DFT results

RbTlNpTe₃ [#11] | r²SCAN+rVV10 | electrons per atom (filled shells, Rb 4p) 6.0 | band centre from the Fermi level (filled shells, Rb 4p) -11.50 eV | electrons per atom (filled shells, Tl 6s) 1.6 | band centre from the Fermi level (filled shells, Tl 6s) -5.44 eV | electrons per atom (filled shells, Tl 6p) 1.6 | electrons per atom (filled shells, Np 6d) 2.2
Ba2InSi [Amm2] | r2SCAN | electrons per atom (filled shells, Ba 5p) 6.0 | band centre from the Fermi level (filled shells, Ba 5p) -14.05 eV | electrons per atom (filled shells, In 5s) 1.4 | band centre from the Fermi level (filled shells, In 5s) -5.06 eV | electrons per atom (filled shells, In 5p) 2.8 | band centre from the Fermi level (filled shells, In 5p) -1.38 eV